DFT results

r²SCAN predicts that LiNaS4Sc2 (P3m1) (-4.5% (0001) biaxial strain) has a mean electron effective mass of 0.70 electron masses. SCAN+rVV10 gives Cs4CuKO2Se (P4/mmm) a mean electron effective mass of 0.52 electron masses.